According to HSE, a selenium-site vacancy (VSe) in MgHgZn2Se4 [I-42m] has a (0/2+) transition level above the valence band of 0.92 eV and a (0/2+) transition level below the conduction band of 1.06 eV.